Computed values

HSE06 predicts that a gallium atom occupying an aluminum lattice site complexed with an aluminum-site vacancy (Ga_Al–V_Al) in aluminum nitride (charge -2, spin 1/2, about Cs symmetry, nucleus: N with 4 Al at 1.89 to 1.90 Å, 2.89 Å from the atom with the most spin, mean of 2 alike) has a smallest-magnitude principal value of the ¹⁴N hyperfine tensor of 1.82 MHz, a principal component of A(¹⁴N) with the second-largest magnitude of 1.83 MHz, a largest-magnitude principal value of the ¹⁴N hyperfine tensor of 8.00 MHz and a core polarisation term of the ¹⁴N isotropic HFCC of -1.88 MHz.